Calculated properties

At the DFT-r2SCAN level, an In atom (bonded to 4 O and 1 H; to 5 O without the defect; 2.35 Å from the defect) at an O vacancy holding one H (charge +1; as H on metal; the missing O was bonded to 1 In, 2 Ga and 1 Zn; nearest metals Ga at 1.7 Å, In at 2.5 Å, Ga at 2.6 Å, Zn at 2.7 Å and Ga at 3.4 Å) in low-density a-InGaZnO₄ (ρ = 5.53 g/cm³) (remark: not checked against measurements; a learned potential made the glass; without the cell's charged background, about 0.2 eV higher per unit of positive charge; with the core hole its sign may differ) shows an initial-state contribution to the In 1s binding energy shift from the average over In atoms in the defect-free film of 0.05 eV and an initial-state In 1s core-level binding energy shift relative to the same atom in the defect-free structure of 0.18 eV.